Co2Al9 in P2_1/c was studied in r2SCAN, harmonic, where its maximum phonon wavenumber at the r2SCAN level equals 456 cm⁻¹, its minimum r2SCAN phonon frequency at cell-doubling zone-boundary points (negative if imaginary) equals 78 cm⁻¹, its ratio of upper to lower edge energy of the lowest-energy phonon gap with the r2SCAN meta-GGA (taken as 1 if gapless) equals 1.05 and its r2SCAN harmonic volumetric specific heat at 298 K equals 2.466 MJ/(m³·K).